Simulation summary

1. NbMoSe2Te2 (#187), Cl-on-Te substitution (ClTe), 1 out of 8: rev-vdW-DF2 (remark: doubtful: the cell may not be fully relaxed) electronic DOS in a window of about ±0.4 eV centered on the Fermi energy 0.394 states/eV per atom